{"formula": "dolomite-type MgSnB2O6", "xc": "HSE06", "E_f [eV atom⁻¹]": -2.38}
{"formula": "Ga4Sr3O9", "sg": "#35", "xc": "HSE06", "calculated minimum vertical gap between the valence and conduction bands [eV]": 4.23, "density [g/cm^3]": 4.87, "energy above the lowest-energy combination of other phases [meV atom⁻¹]": 11}